Calculated properties

HSE gives a C vacancy near the SiO2-covered polar faces of 4H-SiC (3.1 Å into 4H-SiC from interface 2 (C face, (000-1), 4H-SiC/SiO2), site bonded to 4 Si) (remark: one site in one model; this method missed its lab check) an optical charge-transition level from charge +2 to +1, relative to the 4H-SiC VBM of 1.85 eV, a Franck-Condon relaxation energy in charge state +1 after the vertical transition from +2 of 0.56 eV, an optical charge-transition level from charge +1 to +2, relative to the 4H-SiC VBM of 0.75 eV, a Franck-Condon relaxation energy in charge state +2 after the vertical transition from +1 of 0.55 eV and a ΔQ = (Σ mi ΔR_i²)^½ between charge states +2 and +1 of 1.4 amu^½ Å.